Computed values

compound  symmetry  system  theory  remark  result
substitutional W at the Ni site 1.4 Å below the Al-terminated NiAl(100) surface  -  -  rev-vdW-DF2  this method missed its lab check on pure metals  segregation energy E<sub>seg</sub> with respect to the same type of site at a depth of 4.3 Å (negative if this site is favoured) -0.78 eV
Ag (silver)  Fm-3m, cubic  substitutional Cu on the Ag site at the (111) intrinsic stacking fault  RPBE on rescaled r2SCAN geometries (VASP)  not checked against measurements  E<sub>seg</sub> at the site nearest the fault plane, negative for binding 0.005 eV; ΔE<sub>seg</sub> (most favorable site near the fault, negative = segregation favored) 0.000 eV
substitutional As at the Zr site 4.3 Å below the Si-terminated ZrSi<sub>2</sub>(021) surface  -  c shortest, b longest axis (c < a < b)  rev-vdW-DF2  this method missed its lab check on pure metals; reference state: metastable, as a structure with a displaced host atom lies lower  segregation energy E<sub>seg</sub> with respect to the same type of site at a depth of 4.6 Å (negative if this site is favoured) 0.21 eV
one H atom replacing one Si atom 2.7 Å under the Si-terminated (011) face of IrSi  -  lattice parameters b < a < c  RPBE on rescaled rev-vdW-DF2 geometries  the same calculation in rev-vdW-DF2 missed its lab check on pure metals; reference state: a whole plane shifted sideways, so it may depend on the slab's size  segregation energy E<sub>seg</sub> with respect to the same type of site at a depth of 4.5 Å (negative if this site is favoured) 0.05 eV